Simulation summary

MgZrF6 (P2_1/c, #14) by hybrid DFT (HSE06) -> calculated min. direct gap 9.23 eV
TmCuO2 (R-3m, #166) by DFT (r2SCAN) -> STH level depth 0.63 eV, energy gain upon hole self-trapping 0.07 eV
CaPt12Zn3 (Im-3m), (111) surface by DFT (r2SCAN) (remark: on (111), O next to Ca, H to Pt) -> r2SCAN H2O* dissociation barrier 0.66 eV, energy of the H2O dissociation transition state with the r2SCAN functional -0.17 eV
TlIn6O9F3 (P1) by DFT (r2SCAN) -> bulk modulus B0 141 GPa
CaAl2Te4 (I422) by r2SCAN+rVV10 -> enthalpy of formation -0.9 eV/atom
(C6H10N2)Br2 (P-1, #2) by r2SCAN+rVV10 -> magnetic moment 0.0 μ_B/atom
Mg2Ti2Ru (I4/mmm, #139) by SCAN -> average volume per atom 18 A^3/atom
K16BiV15O48 (Pm), neutral O vacancy by DFT (r2SCAN) -> ΔM_tot per vacancy 0.00 μB
RbSr3Ge2Ta2O12 (Pn-3m, #224) by DFT (r2SCAN) -> magnetic moment 0.0 μ_B/atom
AsTe2 (C2/m, #12) by r2SCAN+D4 -> average volume per atom 30 A^3/atom
wolframite-type ScNbO4 (P2/c, #13), (0 1 0) facet by HSE06, as a correction to r2SCAN -> HSE06 electron affinity 2.83 eV, HSE06 E_vac − E_VBM at the most stable surface 8.03 eV
Cs2ZnSnSe4 (P2/c) by r2SCAN+rVV10 -> weighted surface energy of the Wulff shape 0.23 J m-2, Wulff area ratio A_{hkl}/A_total for the dominant form 42 %, flatness of the equilibrium crystal shape 1.14, elongation of the Wulff shape 2.85, equilibrium crystal shape (ECS) sphericity Ψ 0.80, energy of formation of a 5 nm nanocrystal -0.955 eV/atom